DFT results

At the r2SCAN level, a neutral Fe self-interstitial (Fe_i) in Ba2Fe2OSe2F2 [I4/mmm, no. 139] (36-atom simulation cell) shows a maximum host-atom displacement of 0.517 Å.
At the PBEsol level, a neutral vacancy on the Se sublattice (VSe) (next to 1 Mn) in CsGdMnSe3 [Cmcm, no. 63] (36-atom simulation cell) (remark: not the ground state) shows a maximum host-atom displacement of 0.368 Å.
According to r²SCAN+D3(BJ), a neutral vacancy on the Hg sublattice (VHg) in Hg2SO4 [P2/c, no. 13] (28-atom simulation cell) has a maximum host-atom displacement of 0.595 Å.
According to r2SCAN, neutral antisite Bi on the Sr sublattice (BiSr) in Sr4Au3Bi [I4/mmm, no. 139] (32-atom simulation cell) has a maximum host-atom displacement of 0.430 Å.
According to r2SCAN, a neutral As self-interstitial (As_i) in In2NAs [P1, no. 1] (24-atom simulation cell) has a maximum host-atom displacement of 0.942 Å.
At the r2SCAN level, a neutral Ba self-interstitial (Ba_i) in Ba2CaAu3Sn4 [P-4m2, no. 115] (30-atom simulation cell) shows a maximum host-atom displacement of 1.231 Å.
At the r2SCAN level, a neutral H interstitial (H_i) in InMnGaF6 [P312, no. 149] (27-atom simulation cell) shows a maximum host-atom displacement of 1.927 Å.
At the r2SCAN level, a neutral Ga self-interstitial (Ga_i) in Y6GaBi2 [P-62m, no. 189] (27-atom simulation cell) shows a maximum host-atom displacement of 1.230 Å.